DFT results

Pb4VO5(BO3) (P21/c, no. 14)
functional: r2SCAN
valence-band separation Ev1 − Ev2: 0.00 eV

La4IrGe2 (C2/m, no. 12)
functional: r2SCAN
n(La 5d) per atom summed over filled states: 2.1
occupied La 5d band centre relative to EF: -2.00 eV
n(La 4f) per atom summed over filled states: 0.2
occupied La 4f band centre relative to EF: -1.78 eV
n(Ir 5d) per atom summed over filled states: 7.9
occupied Ir 5d band centre relative to EF: -2.89 eV

Sr2IrO4 (I41/acd, no. 142)
functional: r2SCAN
average atomic basin volume of strontium from Bader analysis: 16.4 Å3
average atomic basin volume of iridium from Bader analysis: 11.8 Å3
average atomic basin volume of oxygen from Bader analysis: 13.1 Å3

ScZr2Cu (P4mm)
functional: r2SCAN
B0: 89 GPa

Ti3Co2Ag (P4/mmm)
functional: r2SCAN
calculated band-gap energy: 0.00 eV

Sr5Nb4O15 (P-3c1, no. 165)
functional: r2SCAN
B0: 132 GPa

phosphophyllite (Zn2Fe(PO4)2·4H2O)
functional: r²SCAN+U
ΔHf: -1.68 eV atom⁻¹

C5H8S2 (P21/c, no. 14)
functional: r²SCAN+rVV10
effective mass of electrons: 3.20 m_e